First-principles data

crystal; case; method; remark; preferred charge state in the p-type limit (Fermi level at the Al0.25Ga0.75N VBM) [e]; lowest-energy charge state with the Fermi level at the Al0.25Ga0.75N CBM [e]
Al replacing Si near the interface of Si3N4 on the polar Al0.25Ga0.75N surfaces; a-Si3N4, 1.7 Å from interface 1 on metal-polar Al0.25Ga0.75N(0001), site with 4 N neighbours; HSE06; "one site in one model; shallow levels aren't counted"; 1; -1